First-principles data

Q: What does OFR2 give for Cu3N in Pm-3m (-1.5% uniaxial strain along [111])?
A: The total energy per atom referenced to zero strain is 0.591 meV per atom and the axial stress under uniaxial loading (tensile positive) is -0.830 GPa.

Q: What does r2SCAN give for Ca3AlGa2Si2NbO14 in C2, #5 (+1% uniaxial strain along [100])?
A: The total energy per atom referenced to zero strain is 0.446 meV per atom and the axial stress under uniaxial loading (tensile positive) is 1.182 GPa.

Task: estimate the PBEsol result for C54 RuAl2 (+1.5% uniaxial strain along [010]).
Answer: total energy per atom referenced to zero strain 2.764 meV per atom and axial stress under uniaxial loading (tensile positive) 4.340 GPa

Task: estimate the r2SCAN result for Ca3As2P in P-62m, #189 (-0.75% uniaxial strain along [0001]).
Answer: total energy per atom referenced to zero strain 0.442 meV per atom and axial stress under uniaxial loading (tensile positive) -0.765 GPa

Task: estimate the r2SCAN result for InAl5AsSb5 in P3m1, #156 (+1.5% biaxial strain in the (11-20) plane).
Answer: total energy per atom referenced to zero strain 4.735 meV per atom and mean in-plane normal stress in the tension-positive convention 1.703 GPa

Q: What does SevenNet-l3i5 (machine-learned potential) give for SnGe4Se4Te in R3m (+0.75% biaxial strain in the (0001) plane)?
A: The total energy per atom referenced to zero strain is 0.547 meV per atom and the mean in-plane normal stress in the tension-positive convention is 0.458 GPa.

Task: estimate the LDA result for InGa5Sb6 in R3, #146 (-1% biaxial strain in the (0001) plane).
Answer: total energy per atom referenced to zero strain 2.357 meV per atom and mean in-plane normal stress in the tension-positive convention -1.317 GPa

Q: What does LDA give for CuHg2GaSe4 in I-4, #82 (+2.25% shear strain between [110] and [001])?
A: The total energy per atom referenced to zero strain is 1.148 meV per atom and the τ is 0.684 GPa.

Task: estimate the r2SCAN result for ZnAlAsSe in R3m, #160 (-1.5% biaxial strain in the (0001) plane, other dimensions held).
Answer: total energy per atom referenced to zero strain 5.882 meV per atom and mean in-plane normal stress in the tension-positive convention -2.784 GPa

Task: estimate the PET-OMAD-S (machine-learned potential) result for Cs2GeCl5I in I4mm, #107 (+1.5% biaxial strain in the (110) plane).
Answer: total energy per atom referenced to zero strain 0.713 meV per atom and mean in-plane normal stress in the tension-positive convention 0.234 GPa

Task: estimate the PBEsol result for Lu3CuO6 in P-1, #2 (+1% uniaxial strain along [100]).
Answer: total energy per atom referenced to zero strain 0.630 meV per atom and axial stress under uniaxial loading (tensile positive) 1.665 GPa

Task: estimate the PET-MAD-S 1.6+D3(BJ) (machine-learned potential) result for tetradymite-type Bi2Te2Se in R-3m, #166 (+1.8% shear strain between [11-20] and [1-100]).
Answer: total energy per atom referenced to zero strain 0.704 meV per atom and τ 0.398 GPa

Q: What does r2SCAN give for AgP2 in P21/c, #14 (+2% biaxial strain in the (100) plane, other dimensions held)?
A: The total energy per atom referenced to zero strain is 8.181 meV per atom and the mean in-plane normal stress in the tension-positive convention is 3.310 GPa.

Q: What does r2SCAN give for InGa3P3Sb in R3m, #160 (+1% biaxial strain in the (0001) plane)?
A: The total energy per atom referenced to zero strain is 2.237 meV per atom and the mean in-plane normal stress in the tension-positive convention is 1.491 GPa.

Task: estimate the rMS-RPBEl result for gamma-Ge3N4 in Fd-3m (+1% uniaxial strain along [001]).
Answer: total energy per atom referenced to zero strain -0.290 meV per atom and axial stress under uniaxial loading (tensile positive) 2.039 GPa

Q: What does sX-LDA give for PbSnSe2 in P4/mmm, #123 (+1.6% biaxial strain in the (001) plane, other dimensions held)?
A: The total energy per atom referenced to zero strain is 6.449 meV per atom and the mean in-plane normal stress in the tension-positive convention is 2.347 GPa.

Task: estimate the BLYP+D3(BJ) result for GaAlNP in R3m, #160 (+0.5% biaxial strain in the (0001) plane).
Answer: total energy per atom referenced to zero strain 0.512 meV per atom and mean in-plane normal stress in the tension-positive convention 1.031 GPa

Task: estimate the PET-MAD-S 1.6 (machine-learned potential) result for Cu3TaS3Te in R3m, #160 (+3.38% shear strain between [0001] and [1-100]).
Answer: total energy per atom referenced to zero strain 2.434 meV per atom and τ 1.055 GPa

Q: What does PET-OMat-S+D3(BJ) (machine-learned potential) give for Sn3Pt2S8Se2 in P3m1, #156 (-1% uniaxial strain along [11-20])?
A: The total energy per atom referenced to zero strain is 0.754 meV per atom and the axial stress under uniaxial loading (tensile positive) is -1.201 GPa.

Q: What does rVV10 give for laitakarite (Bi4Se3) (+2% biaxial strain in the (0001) plane)?
A: The total energy per atom referenced to zero strain is 4.944 meV per atom and the mean in-plane normal stress in the tension-positive convention is 1.264 GPa.

Task: estimate the LDA result for Cu2ZnSnS4 in I-42m, #121 (+1.5% uniaxial strain along [100]).
Answer: total energy per atom referenced to zero strain 0.749 meV per atom and axial stress under uniaxial loading (tensile positive) 0.866 GPa

Task: estimate the PBEsol result for ZnS in P3m1, #156 (+2% biaxial strain in the (10-10) plane).
Answer: total energy per atom referenced to zero strain 6.502 meV per atom and mean in-plane normal stress in the tension-positive convention 2.661 GPa

Q: What does r2SCAN give for ScAlN2 in C2/m, #12 (+1% uniaxial strain along [100])?
A: The total energy per atom referenced to zero strain is 1.391 meV per atom and the axial stress under uniaxial loading (tensile positive) is 4.738 GPa.

Q: What does r2SCAN give for Y2Sc2AlN5 in R3m, #160 (-1% uniaxial strain along [1-100])?
A: The total energy per atom referenced to zero strain is 1.090 meV per atom and the axial stress under uniaxial loading (tensile positive) is -2.937 GPa.